DFT results

| formula | symmetry | system | theory | remark | result |
|---|---|---|---|---|---|
| Sn2SiGe2 | Cm | P substituting for Ge (next to 1 Ge, 1 Si and 2 Sn), 12.5% P | rev-vdW-DF2 | - | density of states N(E) averaged over approximately E_F ± 0.4 eV 0.241 states/eV per atom |
| L12 NbRu₃ | - | Hf-for-Nb substitution (HfNb), sublattice concentration 1/8 | r2SCAN+SOC | - | density of states N(E) averaged over approximately E_F ± 0.4 eV 1.085 states/eV per atom |
| AlCoCu₆ | Pmmm, no. 47 | Ni-for-Co substitution (NiCo), sublattice concentration 1/4 | BEEF-vdW | - | density of states N(E) averaged over approximately E_F ± 0.4 eV 0.467 states/eV per atom; spin polarization near the Fermi level -8.50 %; total magnetization of the cell 1.23 μ_B; maximum local spin moment 1.369 μ_B |
| ZrNbCAs | P-3m1 | neutral As-on-C antisite (next to 6 Nb), 32-atom cell | hybrid DFT (HSE06) | - | density of states N(E) averaged over approximately E_F ± 0.4 eV 0.217 states/eV per atom |
| NbPd₄Pt | Cmmm, no. 65 | - | hybrid DFT (HSE06) | - | density of states N(E) averaged over approximately E_F ± 0.4 eV 0.467 states/eV per atom |
| Hf3Ta2Ge3 | P63/mcm | neutral Ne interstitial, 32-atom cell | r2SCAN+D3(BJ)-ATM | - | density of states N(E) averaged over approximately E_F ± 0.4 eV 0.479 states/eV per atom |
| S₃Se₅Ta₂W₂ | Pm, no. 6 | neutral missing W atom (VW) (next to 1 S and 5 Se), 24-site supercell | HSE06+D3(BJ) | - | density of states N(E) averaged over approximately E_F ± 0.4 eV 0.331 states/eV per atom |
| Al₅As₃BN₃ | P3m1, no. 156 | neutral B-on-Al antisite defect (BAl) (site 1 of 5), 48-site supercell | DFT (PBEsol) | - | density of states N(E) averaged over approximately E_F ± 0.4 eV 0.124 states/eV per atom |
| Ge₆Os₇Yb₄ | Im3̄m, no. 229 | neutral missing Ge atom (VGe), 34-site supercell | DFT (PBEsol) | - | density of states N(E) averaged over approximately E_F ± 0.4 eV 2.086 states/eV per atom |
| CrMo₃Nb₄ | P4/mmm, no. 123 | - | revTPSS | - | density of states N(E) averaged over approximately E_F ± 0.4 eV 0.805 states/eV per atom |
| AgBaPdSn₂ | Cmme, no. 67 | - | DFT-LDA | - | density of states N(E) averaged over approximately E_F ± 0.4 eV 0.495 states/eV per atom |
| C₄NbSi₂W | P3m1, no. 156 | neutral missing W atom (VW), 32-site supercell | DFT (r2SCAN) | - | density of states N(E) averaged over approximately E_F ± 0.4 eV 0.259 states/eV per atom |
| MoSe₈TaW₂ | Pmm2, no. 25 | - | GFN1-xTB (tight binding) | - | density of states N(E) averaged over approximately E_F ± 0.4 eV 0.362 states/eV per atom; shear modulus (VRH average) 31.97 GPa; Young's modulus (Voigt–Reuss–Hill average) 79.84 GPa; maximum phonon frequency at Γ (simulation cell) 300.7 1/cm; E_mix (ref. TaW₃Se₈ and TaMo₃Se₈, both Pmm2) 6.665 meV atom⁻¹; isotropic Poisson ratio (VRH) 0.249 |
| C₄NbTaTi₂ | Pmmm, no. 47 | B-for-C substitution (BC) (next to 2 Ta and 4 Ti), sublattice concentration 1/16 | DFT (PBEsol) | - | density of states N(E) averaged over approximately E_F ± 0.4 eV 0.291 states/eV per atom |
| Al₈MgSr₃ | R3m, no. 160 | neutral Sr-on-Mg antisite defect (SrMg), 48-site supercell | DFT (PBEsol) | - | density of states N(E) averaged over approximately E_F ± 0.4 eV 0.537 states/eV per atom |
| GaSb | Fm-3m | - | LAK | - | density of states N(E) averaged over approximately E_F ± 0.4 eV 0.505 states/eV per atom |
| BaAuSn | P63/mmc | - | r2SCAN+SOC | - | density of states N(E) averaged over approximately E_F ± 0.4 eV 0.782 states/eV per atom |
| delafossite PdCoO2 | R-3m | Ga substituting for Pd, 1 in 7 | hybrid DFT (HSE06) | - | density of states N(E) averaged over approximately E_F ± 0.4 eV 0.081 states/eV per atom |
| PSnTe₂Y₄ | P2/m, no. 10 | I-for-Te substitution (ITe) (site 1 of 2), sublattice concentration 1/8 | DFT (r2SCAN) | - | density of states N(E) averaged over approximately E_F ± 0.4 eV 0.331 states/eV per atom |
| MnIr8 | I4/mmm | Ru substituting for Ir (next to 10 Ir and 2 Mn), 1 in 24 | optPBE-vdW | - | density of states N(E) averaged over approximately E_F ± 0.4 eV 0.901 states/eV per atom; spin polarization near the Fermi level 3.87 %; maximum local spin moment 2.055 μ_B |
| Sc2Cu4Ga3Al | P-4m2 | Fe substituting for Al, 1 in 4 | DFT (PBEsol) | - | density of states N(E) averaged over approximately E_F ± 0.4 eV 0.572 states/eV per atom; spin polarization near the Fermi level -5.08 %; total magnetization of the cell 2.138 μ_B; maximum local spin moment 2.266 μ_B |
| AgPt₃Sr₁₂ | R3̄, no. 148 | - | DFT (r2SCAN) | - | density of states N(E) averaged over approximately E_F ± 0.4 eV 0.703 states/eV per atom; E_mix (ref. Sr₃Pt and Sr₃Ag, both R3̄c) -4.688 meV atom⁻¹ |
| NV₂Zn | P6₃/mmc, no. 194 | neutral missing vanadium atom (Va_V), 32-site supercell | DFT (PBEsol) | - | density of states N(E) averaged over approximately E_F ± 0.4 eV 0.644 states/eV per atom |
| CoInMn₂ | F4̄3m, no. 216 | - | DFT (PBEsol) | doubtful | density of states N(E) averaged over approximately E_F ± 0.4 eV 0.735 states/eV per atom; spin polarization near the Fermi level 19.12 %; maximum local spin moment 3.102 μ_B |
| Li₃Tl | Fm3̄m, no. 225 | neutral O in an interstitial position (Oᵢ), 32-site supercell | TASK | - | density of states N(E) averaged over approximately E_F ± 0.4 eV 0.319 states/eV per atom |
| C₂Ge₂Si₃Sn | Fmm2, no. 42 | neutral missing Si atom (VSi) (site 1 of 2), 32-site supercell | hybrid DFT (HSE06) | doubtful: the cells may differ in a second way, such as a distortion that only some of them made, so their differences needn't come from the stated change | density of states N(E) averaged over approximately E_F ± 0.4 eV 0.166 states/eV per atom |
| Ta3W5C3N5 | Pm | - | HISS | - | density of states N(E) averaged over approximately E_F ± 0.4 eV 0.324 states/eV per atom |
| As₂CsRu₂ | I4/mmm, no. 139 | - | N12 | - | density of states N(E) averaged over approximately E_F ± 0.4 eV 0.773 states/eV per atom |
| CoCrRu₂ | P4/mmm, no. 123 | neutral missing Cr atom (VCr), 32-site supercell | DFT (PBEsol) | - | density of states N(E) averaged over approximately E_F ± 0.4 eV 1.192 states/eV per atom; maximum local spin moment 0.000 μ_B |
| B₄HfTa | P6/mmm, no. 191 | neutral Hf-on-Ta antisite defect (HfTa), 54-site supercell | DFT (PBEsol) | - | density of states N(E) averaged over approximately E_F ± 0.4 eV 0.204 states/eV per atom |
| Ca₂PdZn₇ | P4̄m2, no. 115 | neutral B in an interstitial position (Bᵢ), 30-site supercell | AM05 | - | density of states N(E) averaged over approximately E_F ± 0.4 eV 0.411 states/eV per atom |
| NOZr₆ | P3̄1c, no. 163 | P-for-O substitution (PO), sublattice concentration 1/4 | r2SCAN+D3(BJ)-ATM | - | density of states N(E) averaged over approximately E_F ± 0.4 eV 0.627 states/eV per atom |